Computed values

Q: What does vdW-DF-cx give for Rh₄AgRb₅I₁₈ in P3m1, No. 156?
A: The calculated bandgap is 0.00 eV.